PbSnSeTe (space group C2); r²SCAN+rVV10+SOC; formation energy: -0.39 eV/atom